the Cu3 Ni2 (001) surface [Immm] (18.6 Å film) was studied in vdW-DF-C09, where its work function φ equals 4.77 eV.

Within LDA, a neutral S-on-Sn antisite in Nb1 S2 Se2 Sn1 [P3m1] (24-atom cell, from the pure elements) (remark: doubtful: it includes the strain energy of another functional's geometry) is found to have an E_form of 1.39 eV.

Within PBE+D3(BJ), the Mg1 Te2 Zn1 (11-20) surface [P3m1] (8.8 Å film) is found to have an EA of 3.29 eV.

B2 Re1 Ti2 [P4/mbm] was studied in WC, where its density of states within about 0.4 eV of the Fermi energy equals 0.297 states/eV per atom.

Within r2SCAN, Mo incorporated on the Ta sublattice (site 1 of 3) in N4 Nb1 O4 Ta3 [Cm] (1 in 12) is found to have an a-axis lattice constant of 13.01 angstrom, a unit-cell parameter b of 3.860 angstrom, a cell parameter along the c axis of 6.726 angstrom, an average nearest-neighbor distance at the 6-coordinate dopant site of 2.034 angstrom and a volume change per atom of -0.202 %.

Ag1 Br2 Cl4 Cs2 In1 [I4/mmm] was studied in RPBE, where its formation enthalpy equals -1.55 eV per atom.

Within PET-MAD-S 1.6 (machine-learned potential), the La1 Ni2 Si1 (11-20) surface [R-3m] (8.0 Å film) is found to have a specific surface energy of 1.52 J/m^2.

Within PBEsol, Al2 B2 Ga1 N5 [Cm] is found to have a formation enthalpy of -1.03 eV per atom.

A free-standing 2D crystal of 3R-tantalum disulfide (2 layers) was studied in rev-vdW-DF2, where its cleavage energy equals 0.40 J/m^2.

The neutral Cu interstitial in Ba2 O6 Sc1 Ta1 [Amm2] (30-atom cell, from the pure elements) was studied in RPBE (remark: doubtful: it includes the strain energy of another functional's geometry), where its E_form equals 5.09 eV.

Cu1 Mg1 O2 [P2_1/m] was studied in LDA (remark: doubtful: a missing or small moment may come from starting with too little spin, or none), where its computed max. energy gap near EF equals 1.175 eV and its computed HOMO-LUMO gap equals 0.000 eV.

Mo1 Nb1 Se4 [P-6m2] was studied in PBEsol, where its density of states within about 0.4 eV of the Fermi energy equals 0.392 states/eV per atom.

Ta incorporated on the W sublattice in Nb1 S3 Se1 W1 [P3m1] (1 in 4) was studied in PBE+D3(BJ), where its a-axis lattice constant equals 3.278 angstrom, its cell parameter along the c axis equals 12.11 angstrom, its average nearest-neighbor distance at the 6-coordinate dopant site equals 2.510 angstrom and its volume change per atom equals 1.216 %.

Within LDA, Sb substituting for S in VS2 [P-3m1] (5.56% Sb) is found to have a density of states within about 0.4 eV of the Fermi energy of 0.588 states/eV per atom.

Within r2SCAN, the (110) surface of ZnO [P42/mnm] (5.9 Å film) is found to have an E_vac − E_VBM of 6.54 eV. Measurements on ZnO (P63mc) find an ionisation energy of 7.47 eV (valence band maximum relative to vacuum).

The (11-20) surface of wurtzite HgTe [P63mc] (11.5 Å film) was studied in r2SCAN+rVV10, where its E_vac − E_VBM equals 5.15 eV. In the lab, HgTe (F-43m) shows an ionisation energy of 5.5 eV (photoelectric threshold).